Simulation summary

At the DFT (r2SCAN) level, Ti2FeNiIr2In2 (P-4m2, no. 115) (remark: metallic, and in good metals electrons carry most of the heat) shows a B/G ratio of 4.09, a longitudinal speed of sound of 4.61 km s⁻¹, a transverse speed of sound of 1.98 km s⁻¹, an average speed of sound of 2.24 km s⁻¹, a θ_Debye of 269 K and a glass limit of κ_lat of 0.78 W/m·K.